[rev-vdW-DF2] α-cristobalite SiO2(101) with 4.9 single silanols per nm², band of the bend of OH bonded to Si (mixed with the Si-O stretch of OH bonded to Si; motion of the slab's own bonds; 3 modes per cell) at the reacting site before the step O-H* + Hf(OiPr)4 → O-Hf(OiPr)3* + iPrOH, 1.6 nm² cell (remark: such values missed their lab check in r2SCAN+rVV10): harmonic vibrational frequency (intensity-weighted average) = 977 1/cm